crystal	symmetry	case	theory	electron work function [eV]
MgRuGa	I4mm	(110) surface, 13.5 Å film	DFT-r2SCAN	4.21